1. the reaction CH3OH* → CH2OH* + H* on Rh(211) precovered with 1.7 acac per nm², 1.78 nm² cell, acac: acetylacetonate: RPBE//rev-vdW-DF2 (remark: not checked against measurements) reaction energy (each species adsorbed separately) 0.15 eV
2. zincblende Si0.5Ge0.5 [F-43m, no. 216], fluorine interstitial complexed with the oxygen interstitial, an ordered alloy, charge +1, Cs symmetry, local vibrational mode: the 3rd highest of 5, mainly a stretch of Ge-O: RPBE at r²SCAN's lattice harmonic wavenumber (64-site cell, one k-point) 544 cm-1
3. diamond-cubic Ge, carbon–vacancy pair, at the measured lattice, charge -3, spin 1/2, about Cs symmetry, nucleus: Ge with 3 Ge at 2.50 to 2.51 Å, 4.12 Å from the atom with the most spin, mean of 2 alike: PBEsol on HSE06 geometries net spin on the atom (in its Voronoi cell) 0.014 electrons
4. reaction 3 Hf(N(CH3)2)4(g) + 4 NH3(g) → Hf3N4(s) + 12 CH3NCH2(g) + 12 H2(g): optB88-vdW//rev-vdW-DF2 (remark: this method missed its lab check, putting depositions too far uphill) electronic reaction energy 11.32 eV, reaction free energy with each gas at 1 bar (200 °C) -2.38 eV, reaction free energy with each gas at 1 bar (300 °C) -4.57 eV, reaction free energy with each gas at 1 bar (400 °C) -6.78 eV
5. bare Nb(100) slab, recoil ejection of Nb from the surface, primary knock-on atom: outermost Nb with 9 Nb–Nb bonds to the surface, 7.7 eV along the outward normal, 0.87 nm² simulation cell, 0 K, one trajectory: r²SCAN molecular dynamics force pulling the Nb back (at 142.44 fs) 0.69 eV/Å, force pulling the Nb back (at 178.44 fs) 0.41 eV/Å, force pulling the Nb back (at 226.44 fs) 0.22 eV/Å
6. beta-Si3N4 [P63/m, no. 176], silicon-site magnesium complexed with a silicon-on-nitrogen antisite, q = 0, S = 1/2, 3-fold coordinated N site with a mean Si–N distance of 1.73 Å, approximate Cs symmetry: PBEsol on HSE06 geometries net spin on all the Mg atoms 0.13 electrons, net spin on all the N atoms 0.30 electrons, net spin on all the Si atoms 0.57 electrons
7. SiO2 on (001)-oriented Si, Si atom (bonded to 4 Si at 2.35 to 2.54 Å; 4.2 Å from the defect's centre; 6.6 Å into the Si from the other interface) at interstitial H (charge -1; 8.9 Å into the Si from the interface) in a stack: r²SCAN ΔSCF on HSE06 geometries (remark: atoms' shifts narrowly missed their lab check; one small model of the interface; the frozen core made Si's shifts 12% too large in test molecules) core-level Si 2p binding-energy shift (relative to the mean line inside the Si without the defect) -0.75 eV
8. densified a-SiO2, reaction Si-O + H2 → Si-H + H-O of one molecule with one Si-O bond, one representative site, d(Si–O) = 1.61 Å, ∠Si–O–Si = 142°, attacked Si bound to 4 O, leaving O to 2 Si: r²SCAN+rVV10 (remark: the glass is a bond-switching model) zero-point correction to the energy of the molecule beside the bond before it reacts (relative to the free gas and the empty glass) 0.08 eV, zero-point correction to the transition-state energy (relative to the free gas and the empty glass) 0.15 eV, zero-point correction to the reaction energy (from the free gas and the empty glass) 0.26 eV
9. Re [P63/mmc, no. 194], freestanding 1.19 nm (10-10) film, slab of 10 atomic layers cleaved to leave Re 0.80 Å above the underlying plane on each face: PBEsol on rescaled r²SCAN geometries density of states at the Fermi level 0.822 states/(eV atom)
10. β-Ga2O3 [C2/m, no. 12], oxygen-site carbon complexed with gallium-site magnesium, charge +2, spin 1/2, on the O site with 3 Ga at a mean 1.91 Å and the Ga site with 6 O at a mean 2.00 Å, about C1 symmetry, nucleus: Ga with 4 O at 1.79 to 1.95 Å, 2.59 Å from the atom with the most spin: HSE06 (remark: the isotropic part lacks core polarization) principal ⁶⁹Ga hyperfine value (smallest in size) 91.9 MHz, principal ⁶⁹Ga hyperfine value (middle in size) 95.3 MHz, principal ⁶⁹Ga hyperfine value (largest in size) 112 MHz
11. amorphous In-Ga oxide (In:Ga = 1:2), O atom (bonded to 1 In and 3 Ga; to 3 Ga without the defect; 3.50 Å from the defect) at an O vacancy (charge 0; the missing O was bonded to 2 In and 1 Ga; nearest metals Ga at 1.6 Å, In at 1.7 Å, In at 2.7 Å, In at 2.9 Å and Ga at 3.4 Å): r²SCAN (remark: not checked against measurements; a learned potential made the glass; with the core hole its sign may differ) initial-state O 1s binding-energy shift (relative to its element's mean in the defect-free film) 0.18 eV, initial-state O 1s binding-energy shift (relative to the same atom without the defect) 0.07 eV
12. SiC [F-43m, no. 216], B interstitial at the Si-core Lomer dislocation, Burgers vector 1/2⟨110⟩, line along ⟨110⟩, glide plane (001), core structure: 5/7 ring, one defect per 12.3 Å of line: HSE06 on r²SCAN geometries (remark: the same calculation in r2SCAN missed its lab check in Si; the crystal between the cell's cores is strongly sheared) binding energy to the dislocation (positive if they attract, Fermi level 0.34 eV above the valence band) 2.17 eV, binding energy to the dislocation (positive if they attract, Fermi level 2.18 eV above the valence band) 4.80 eV